First-principles data

With r²SCAN, we obtain for Ga$_2$InN$_4$Sc in R3m, no. 160 a calculated electronic band gap of 1.59 eV.
With AM05, we obtain for Ru in Im-3m a N(E) within ~0.2 eV of E$_F$ of 1.853 states/eV per atom, a ⟨v$_F$⟩ of 3.844 10⁵ m/s and a ΔE vs. HCP of 665.4 meV atom⁻¹.
Calculations on AgCo in P$\bar{6}$m2, no. 187 with GGA-PBEsol yield an elastic constant C$_{12}$ of 149.4 GPa, an elastic constant C$_{13}$ of 87.97 GPa, an elastic constant C$_{33}$ of 239.2 GPa, an elastic constant C$_{44}$ of 38.32 GPa, a largest single-site spin moment (m$_{max}$) of 1.759 μ_B and a VRH Poisson's ratio of 0.345.
With PET-OMat-S+D3(BJ) (machine-learned potential), we obtain for MoSTe in R3m, no. 160 (+2.4% biaxial strain in the (0001) plane) a lowest q = 0 optical phonon frequency ν$_{opt}$ (minus sign if imaginary) of 172.4 cm⁻¹.